Compound  System  Method  Remark  Hf Bader charge (ground state) [e]
fluorinated m-HfO2(-111) at a coverage of 18.3 F atoms nm⁻²  surface Hf atom (bonded to 5 F and O, and to N of the adsorbate; 0.7 Å below the adsorbate-free surface's top heavy atom) beside intact adsorbed ZrCp(NMe2)3, adsorbed at an areal density of 0.76/nm²  r²SCAN on r²SCAN+rVV10 geometries  the surface is metastable, as it has a lower form; partly dissociated, with a bond stretched by over 18%; a bond of the surface opens  2.73